Relaxed structures from a DFT study of interstitial H at the Zn core of the 30° Shockley partial in ZnTe (F-43m)

They can include metastable forms and reference structures, such as a clean host or a free molecule. Learned potentials proposed many of the starting structures, and made any amorphous part.

The defect in the perfect supercell (HTe288Zn288, charge -1), relaxed in r2SCAN:
577
Lattice="22.469 -21.184 0 22.469 21.184 0 0 0 17.2967" pbc="T T T"
Zn 22.466 -21.18 0.001
Te 22.468 -18.531 0.001
Zn 24.962 -17.651 0.001
Te 17.471 -15.001 0.002
Te 24.961 -15.004 0.001
Zn 19.968 -14.121 0.001
Zn 27.459 -14.12 0.001
Te 12.478 -11.471 0.001
Te 19.967 -11.472 0.002
Te 27.455 -11.475 0.002
Zn 14.975 -10.59 0.001
Zn 22.465 -10.592 0.001
Te 14.976 -7.942 0.001
Te 22.464 -7.944 0.002
Te 29.955 -7.945 0
Zn 9.983 -7.058 0.001
Zn 17.473 -7.06 0.001
Zn 24.963 -7.063 0.001
Te 9.983 -4.411 0.001
Te 17.473 -4.412 0.001
Te 24.963 -4.415 0.001
Te 32.44 -4.438 0.005
Te 39.954 -4.371 0.032
Zn 4.986 -3.53 0
Zn 12.479 -3.527 0.001
Zn 19.971 -3.531 0.001
Zn 34.921 -3.524 0.023
Te 4.989 -0.882 0.001
Te 12.48 -0.881 0.001
Te 19.971 -0.884 0.001
Te 27.462 -0.885 0.001
Te 34.944 -0.869 0.01
Te 42.444 -0.871 0
Zn 7.484 0.002 0.001
Zn 14.977 0.004 0.001
Zn 22.469 -0.001 0
Zn 29.962 -0.005 0.001
Te 7.484 2.648 0.001
Te 14.976 2.648 0.001
Te 22.468 2.646 0.001
Te 29.957 2.647 0.001
Te 37.443 2.653 0.002
Zn 9.98 3.533 0.001
Zn 17.474 3.532 0.001
Zn 24.964 3.53 0
Zn 32.453 3.531 0
Zn 39.939 3.532 0.001
Te 9.977 6.175 0.001
Te 17.474 6.175 0.002
Te 24.963 6.178 -0.001
Te 32.451 6.182 0
Zn 12.471 7.071 -0.001
Zn 19.969 7.06 0.004
Zn 27.458 7.062 0
Zn 34.948 7.064 0.001
Te 19.972 9.701 0.008
Te 27.459 9.71 0
Zn 14.959 10.546 0.013
Zn 22.462 10.594 0
Zn 29.954 10.594 0
Te 22.474 13.24 0.006
Te 29.957 13.242 0
Zn 24.963 14.122 0.002
Te 24.962 16.771 0
Zn 19.973 17.663 0.013
Te 14.951 13.164 0.106
Te 18.714 13.26 2.118
Zn 21.215 -17.653 2.163
Te 21.216 -15.004 2.164
Te 28.707 -15.004 2.164
Zn 16.223 -14.121 2.163
Zn 23.713 -14.122 2.163
Te 16.223 -11.472 2.164
Te 23.711 -11.474 2.164
Te 31.204 -11.471 2.16
Zn 11.23 -10.589 2.163
Zn 18.72 -10.591 2.164
Zn 26.21 -10.592 2.163
Te 11.232 -7.941 2.162
Te 18.719 -7.943 2.164
Te 26.209 -7.944 2.164
Te 33.67 -7.939 2.154
Zn 13.728 -7.059 2.163
Zn 21.217 -7.062 2.163
Zn 28.712 -7.066 2.156
Zn 36.163 -7.065 2.197
Te 6.239 -4.411 2.162
Te 13.728 -4.411 2.163
Te 21.218 -4.414 2.163
Te 28.703 -4.416 2.165
Te 36.199 -4.412 2.167
Zn 8.734 -3.528 2.163
Zn 16.225 -3.529 2.163
Zn 23.717 -3.533 2.162
Zn 31.207 -3.542 2.155
Zn 38.698 -3.519 2.179
Te 1.246 -0.882 2.163
Te 8.735 -0.88 2.163
Te 16.225 -0.882 2.163
Te 23.716 -0.884 2.163
Te 31.204 -0.886 2.164
Te 38.687 -0.869 2.167
Zn 3.74 0.001 2.164
Zn 11.231 0.004 2.163
Zn 18.723 0 2.163
Zn 26.215 -0.003 2.162
Zn 33.699 0.007 2.166
Zn 41.186 -0.002 2.161
Te 3.742 2.649 2.164
Te 11.232 2.65 2.163
Te 18.723 2.645 2.163
Te 26.212 2.646 2.162
Te 33.697 2.657 2.167
Te 41.188 2.651 2.163
Zn 6.238 3.534 2.163
Zn 13.728 3.537 2.163
Zn 21.22 3.529 2.163
Zn 28.709 3.529 2.162
Zn 36.196 3.533 2.163
Te 13.728 6.18 2.161
Te 21.221 6.174 2.164
Te 28.708 6.179 2.162
Te 36.195 6.184 2.164
Zn 8.735 7.07 2.162
Zn 16.23 7.055 2.171
Zn 23.714 7.062 2.162
Zn 31.203 7.063 2.162
Te 16.234 9.691 2.174
Te 23.716 9.709 2.162
Te 31.203 9.712 2.162
Zn 11.241 10.602 2.155
Zn 18.718 10.625 2.16
Zn 26.209 10.592 2.162
Te 26.216 13.24 2.163
Zn 21.2 14.112 2.167
Zn 28.708 14.125 2.163
Te 21.227 16.767 2.168
Zn 23.714 17.651 2.166
Te 22.464 -18.537 4.325
Zn 24.96 -17.653 4.325
Te 17.47 -15.004 4.326
Te 24.961 -15.005 4.326
Zn 19.967 -14.123 4.326
Zn 27.459 -14.12 4.325
Te 12.478 -11.471 4.325
Te 19.967 -11.474 4.326
Te 27.458 -11.474 4.326
Zn 14.975 -10.59 4.325
Zn 22.465 -10.593 4.326
Zn 29.959 -10.591 4.322
Te 14.975 -7.941 4.325
Te 22.463 -7.945 4.326
Te 29.947 -7.944 4.328
Zn 9.985 -7.058 4.324
Zn 17.472 -7.06 4.325
Zn 24.962 -7.063 4.324
Zn 32.449 -7.068 4.32
Te 9.984 -4.41 4.325
Te 17.472 -4.412 4.325
Te 24.961 -4.415 4.326
Te 32.449 -4.415 4.325
Te 39.942 -4.419 4.333
Zn 4.991 -3.529 4.326
Zn 12.48 -3.527 4.325
Zn 19.971 -3.532 4.325
Zn 27.461 -3.534 4.326
Zn 34.95 -3.535 4.322
Te 4.991 -0.881 4.326
Te 12.48 -0.88 4.325
Te 19.971 -0.885 4.325
Te 27.459 -0.884 4.325
Te 34.945 -0.881 4.327
Te 42.436 -0.884 4.325
Zn 7.486 0.004 4.325
Zn 14.977 0.003 4.325
Zn 22.469 -0.002 4.325
Zn 29.959 -0.004 4.324
Zn 37.441 0.004 4.328
Zn 44.93 -0.003 4.324
Te 14.977 2.649 4.325
Te 22.469 2.645 4.325
Te 29.955 2.647 4.325
Te 7.487 2.651 4.326
Te 37.441 2.655 4.328
Zn 9.984 3.537 4.325
Zn 17.476 3.527 4.327
Zn 24.965 3.529 4.324
Zn 32.45 3.534 4.327
Zn 39.939 3.53 4.326
Te 9.984 6.183 4.325
Te 17.479 6.17 4.33
Te 24.965 6.177 4.323
Te 32.45 6.184 4.326
Zn 12.483 7.069 4.323
Zn 19.971 7.067 4.323
Zn 27.46 7.061 4.324
Zn 34.947 7.064 4.325
Te 12.48 9.713 4.324
Te 19.97 9.712 4.318
Te 27.461 9.709 4.323
Zn 14.979 10.594 4.323
Zn 22.464 10.592 4.324
Zn 29.955 10.594 4.324
Te 14.979 13.24 4.338
Te 22.472 13.239 4.323
Te 29.96 13.242 4.324
Zn 17.487 14.108 4.293
Zn 24.963 14.122 4.324
Te 24.968 16.771 4.327
Zn 19.965 17.648 4.323
Zn 21.214 -17.656 6.488
Te 21.215 -15.006 6.488
Te 28.708 -15.003 6.488
Zn 16.222 -14.122 6.488
Zn 23.712 -14.123 6.488
Te 16.222 -11.473 6.487
Te 23.712 -11.475 6.488
Te 31.205 -11.471 6.488
Zn 11.23 -10.589 6.487
Zn 18.719 -10.592 6.488
Zn 26.212 -10.592 6.488
Zn 33.705 -10.586 6.488
Te 11.232 -7.941 6.487
Te 18.719 -7.943 6.488
Te 26.205 -7.945 6.488
Te 33.698 -7.94 6.489
Zn 13.728 -7.058 6.487
Zn 21.217 -7.062 6.488
Zn 28.705 -7.064 6.489
Zn 36.202 -7.066 6.491
Te 6.242 -4.411 6.487
Te 13.728 -4.411 6.487
Te 21.216 -4.415 6.487
Te 28.706 -4.414 6.488
Te 36.193 -4.414 6.489
Zn 8.736 -3.527 6.487
Zn 16.225 -3.528 6.487
Zn 23.715 -3.533 6.488
Zn 31.209 -3.536 6.489
Zn 38.692 -3.538 6.489
Te 1.244 -0.883 6.487
Te 8.736 -0.879 6.487
Te 16.225 -0.882 6.487
Te 23.715 -0.885 6.487
Te 31.202 -0.884 6.488
Te 38.69 -0.884 6.488
Zn 3.739 0.001 6.487
Zn 11.232 0.006 6.487
Zn 18.724 -0.003 6.488
Zn 26.214 -0.002 6.487
Zn 33.7 -0.002 6.488
Zn 41.186 -0.005 6.488
Te 3.741 2.649 6.487
Te 18.726 2.642 6.488
Te 26.212 2.647 6.487
Te 41.187 2.647 6.488
Te 11.233 2.652 6.488
Te 33.698 2.65 6.488
Zn 6.238 3.535 6.487
Zn 13.73 3.537 6.488
Zn 21.221 3.531 6.486
Zn 28.709 3.529 6.487
Zn 36.194 3.534 6.489
Te 13.73 6.181 6.488
Te 21.221 6.177 6.484
Te 28.708 6.179 6.487
Te 36.194 6.184 6.488
Zn 8.738 7.067 6.488
Zn 16.227 7.065 6.487
Zn 23.716 7.06 6.486
Zn 31.202 7.065 6.487
Te 16.228 9.709 6.488
Te 23.718 9.707 6.484
Te 31.203 9.713 6.487
Zn 18.725 10.594 6.483
Zn 26.211 10.592 6.485
Te 18.722 13.24 6.475
Te 26.219 13.24 6.484
Zn 21.216 14.118 6.483
Zn 28.711 14.125 6.486
Te 21.219 16.769 6.487
Zn 23.711 17.651 6.487
Te 22.464 -18.537 8.65
Zn 24.96 -17.653 8.65
Te 17.47 -15.004 8.649
Te 24.961 -15.005 8.649
Zn 19.967 -14.123 8.649
Te 12.478 -11.47 8.649
Te 19.967 -11.474 8.649
Zn 14.975 -10.59 8.649
Zn 22.464 -10.593 8.649
Te 14.975 -7.941 8.649
Te 22.463 -7.945 8.65
Te 29.95 -7.944 8.65
Zn 9.984 -7.058 8.649
Zn 17.472 -7.06 8.649
Te 9.984 -4.41 8.65
Te 17.472 -4.412 8.65
Te 24.961 -4.415 8.649
Te 39.942 -4.418 8.647
Zn 4.991 -3.529 8.649
Zn 12.48 -3.527 8.65
Te 4.991 -0.881 8.649
Te 12.481 -0.88 8.649
Te 27.459 -0.884 8.65
Te 34.946 -0.881 8.65
Zn 7.486 0.004 8.649
Zn 14.977 0.004 8.65
Zn 22.469 -0.002 8.649
Zn 44.93 -0.003 8.65
Te 14.977 2.649 8.65
Te 22.468 2.645 8.648
Te 29.955 2.648 8.649
Te 7.487 2.651 8.649
Te 37.442 2.651 8.649
Zn 9.984 3.538 8.65
Zn 17.476 3.528 8.648
Zn 24.965 3.529 8.649
Zn 32.45 3.534 8.648
Te 17.478 6.171 8.646
Te 24.965 6.177 8.648
Te 32.45 6.184 8.648
Zn 19.972 7.061 8.646
Zn 27.46 7.061 8.649
Zn 34.946 7.065 8.649
Te 19.974 9.706 8.645
Te 27.461 9.709 8.648
Zn 22.467 10.591 8.646
Zn 29.955 10.595 8.649
Te 14.979 13.24 8.644
Te 22.479 13.238 8.639
Te 29.959 13.242 8.648
Zn 17.481 14.113 8.649
Zn 24.969 14.123 8.644
Te 24.967 16.771 8.648
Zn 27.459 -14.12 8.65
Te 27.459 -11.474 8.65
Zn 29.96 -10.591 8.654
Zn 24.962 -7.063 8.652
Zn 32.454 -7.068 8.66
Te 32.45 -4.415 8.652
Zn 19.971 -3.532 8.65
Zn 27.46 -3.534 8.65
Zn 34.951 -3.535 8.656
Te 19.971 -0.885 8.65
Te 42.436 -0.885 8.65
Zn 29.959 -0.004 8.652
Zn 37.443 0 8.65
Zn 39.939 3.529 8.65
Te 9.984 6.183 8.651
Zn 12.483 7.069 8.652
Te 12.48 9.713 8.651
Zn 14.979 10.594 8.652
Zn 19.967 17.647 8.651
Zn 21.214 -17.654 10.812
Te 21.215 -15.005 10.811
Te 28.708 -15.003 10.812
Zn 16.223 -14.121 10.811
Zn 23.713 -14.123 10.812
Te 16.223 -11.472 10.811
Te 23.711 -11.475 10.811
Te 31.206 -11.47 10.816
Zn 11.23 -10.589 10.812
Zn 18.72 -10.591 10.811
Zn 26.21 -10.592 10.812
Te 11.232 -7.941 10.812
Te 18.719 -7.943 10.812
Te 26.208 -7.944 10.812
Te 33.678 -7.938 10.827
Zn 13.728 -7.058 10.812
Zn 21.217 -7.062 10.812
Zn 28.712 -7.066 10.82
Zn 36.172 -7.062 10.793
Te 6.239 -4.411 10.812
Te 13.728 -4.411 10.812
Te 21.218 -4.414 10.812
Te 28.703 -4.416 10.81
Te 36.199 -4.411 10.812
Zn 8.734 -3.527 10.812
Zn 16.225 -3.529 10.812
Zn 23.717 -3.533 10.813
Zn 31.206 -3.542 10.822
Zn 38.703 -3.529 10.812
Te 1.246 -0.882 10.811
Te 8.735 -0.88 10.811
Te 16.225 -0.882 10.812
Te 23.716 -0.884 10.812
Te 31.204 -0.886 10.812
Te 38.688 -0.877 10.812
Zn 3.74 0.001 10.811
Zn 11.232 0.005 10.811
Zn 18.723 0 10.812
Zn 26.214 -0.003 10.813
Zn 33.699 0.007 10.811
Zn 41.185 -0.004 10.815
Te 3.742 2.65 10.811
Te 18.723 2.645 10.812
Te 26.212 2.647 10.812
Te 41.188 2.649 10.812
Te 11.232 2.65 10.812
Te 33.697 2.657 10.809
Zn 6.238 3.535 10.812
Zn 13.728 3.538 10.812
Zn 21.22 3.528 10.81
Zn 28.709 3.529 10.812
Zn 36.196 3.533 10.812
Te 13.728 6.181 10.815
Te 21.221 6.173 10.807
Te 28.707 6.179 10.811
Te 36.195 6.184 10.811
Zn 8.737 7.071 10.814
Zn 16.23 7.057 10.806
Zn 23.715 7.061 10.81
Zn 31.203 7.063 10.812
Te 16.232 9.695 10.806
Te 23.717 9.708 10.809
Te 31.203 9.712 10.812
Zn 11.243 10.603 10.822
Zn 18.722 10.603 10.804
Zn 26.21 10.592 10.81
Te 18.742 13.242 10.8
Te 26.217 13.24 10.808
Zn 21.224 14.117 10.798
Zn 28.709 14.125 10.81
Te 21.225 16.769 10.809
Zn 23.714 17.652 10.81
Te 14.983 13.182 12.884
Zn 22.464 -21.183 12.974
Te 22.466 -18.533 12.974
Zn 24.961 -17.652 12.974
Te 17.471 -15.001 12.973
Te 24.961 -15.004 12.973
Zn 19.968 -14.121 12.973
Zn 27.458 -14.12 12.975
Te 12.478 -11.471 12.973
Te 19.967 -11.473 12.973
Te 27.455 -11.475 12.973
Zn 14.975 -10.59 12.973
Zn 22.465 -10.592 12.974
Zn 29.954 -10.587 12.982
Te 14.976 -7.941 12.974
Te 22.463 -7.944 12.973
Te 29.954 -7.945 12.976
Zn 9.983 -7.058 12.973
Zn 17.472 -7.06 12.974
Zn 24.963 -7.063 12.974
Te 9.983 -4.411 12.973
Te 17.473 -4.412 12.974
Te 24.963 -4.415 12.974
Te 32.44 -4.437 12.971
Te 39.95 -4.402 12.957
Zn 4.986 -3.529 12.974
Zn 12.479 -3.527 12.973
Zn 19.971 -3.531 12.974
Zn 27.465 -3.536 12.978
Zn 34.921 -3.524 12.956
Te 4.99 -0.882 12.973
Te 12.48 -0.881 12.973
Te 19.971 -0.884 12.974
Te 27.461 -0.885 12.974
Te 34.944 -0.869 12.966
Te 42.442 -0.877 12.975
Zn 7.485 0.003 12.974
Zn 14.977 0.003 12.974
Zn 22.469 -0.001 12.974
Zn 29.961 -0.005 12.975
Zn 37.448 -0.001 12.986
Te 7.485 2.649 12.974
Te 14.976 2.648 12.974
Te 22.468 2.646 12.973
Te 29.956 2.647 12.974
Te 37.443 2.654 12.972
Zn 9.982 3.535 12.974
Zn 17.474 3.532 12.974
Zn 24.964 3.53 12.974
Zn 32.453 3.531 12.975
Zn 39.939 3.532 12.974
Te 9.98 6.178 12.975
Te 17.474 6.175 12.973
Te 24.963 6.178 12.973
Te 32.451 6.182 12.973
Zn 12.474 7.075 12.977
Zn 19.97 7.057 12.968
Zn 27.458 7.062 12.973
Zn 34.947 7.063 12.974
Te 12.46 9.71 12.992
Te 19.973 9.699 12.962
Te 27.459 9.71 12.973
Zn 14.964 10.559 12.97
Zn 22.463 10.593 12.97
Zn 29.954 10.594 12.973
Te 22.478 13.24 12.965
Te 29.957 13.242 12.973
Zn 17.452 14.116 12.983
Zn 24.966 14.122 12.97
Te 24.962 16.771 12.975
Zn 19.963 17.654 12.966
Zn 32.481 -7.116 13.078
Zn 21.219 -17.647 15.136
Te 21.218 -14.999 15.136
Te 28.706 -15.005 15.136
Zn 16.223 -14.121 15.136
Zn 23.715 -14.12 15.136
Te 16.223 -11.472 15.136
Te 23.712 -11.473 15.136
Te 31.203 -11.472 15.136
Zn 11.23 -10.589 15.135
Zn 18.72 -10.591 15.136
Zn 26.211 -10.591 15.136
Zn 33.671 -10.473 15.137
Te 11.232 -7.941 15.135
Te 18.72 -7.942 15.136
Te 26.206 -7.944 15.136
Te 33.856 -7.887 15.136
Zn 13.727 -7.059 15.136
Zn 21.218 -7.062 15.136
Zn 28.711 -7.071 15.136
Zn 37.334 -6.665 15.144
Te 6.239 -4.412 15.135
Te 13.728 -4.411 15.136
Te 21.218 -4.414 15.136
Te 28.712 -4.417 15.136
Te 36.145 -4.318 15.138
Zn 38.677 -3.558 15.142
Zn 8.733 -3.528 15.136
Zn 16.225 -3.528 15.136
Zn 23.717 -3.533 15.136
Zn 31.221 -3.54 15.137
Te 1.245 -0.884 15.136
Te 8.735 -0.881 15.136
Te 16.225 -0.882 15.136
Te 23.716 -0.884 15.136
Te 31.205 -0.886 15.136
Te 38.708 -0.87 15.135
Zn 3.738 -0.001 15.136
Zn 11.231 0.004 15.136
Zn 18.723 0 15.136
Zn 26.216 -0.003 15.136
Zn 33.703 -0.003 15.136
Zn 41.188 0.012 15.136
Te 3.741 2.648 15.136
Te 11.231 2.649 15.136
Te 18.723 2.646 15.136
Te 26.212 2.647 15.135
Te 33.7 2.651 15.136
Te 41.194 2.661 15.136
Zn 6.236 3.534 15.136
Zn 13.728 3.538 15.136
Zn 21.219 3.531 15.135
Zn 28.71 3.529 15.136
Zn 36.197 3.532 15.136
Te 13.726 6.179 15.136
Te 21.218 6.177 15.135
Te 28.707 6.179 15.135
Te 36.195 6.183 15.136
Zn 8.734 7.074 15.136
Zn 16.224 7.068 15.136
Zn 23.712 7.063 15.134
Zn 31.203 7.063 15.135
Te 16.23 9.706 15.138
Te 23.714 9.71 15.134
Te 31.203 9.712 15.135
Zn 18.737 10.578 15.134
Zn 26.208 10.593 15.134
Te 18.759 13.207 15.117
Te 26.214 13.241 15.135
Zn 21.227 14.111 15.134
Zn 28.706 14.124 15.135
Te 21.21 16.767 15.137
Zn 23.7 17.648 15.136
H 16.375 15.025 15.197
Zn 32.483 -7.116 17.195
Zn 17.389 14.159 17.189
Zn 29.954 -10.587 17.291
Zn 27.465 -3.536 17.295
Zn 37.449 -0.001 17.286
Te 12.455 9.704 17.281
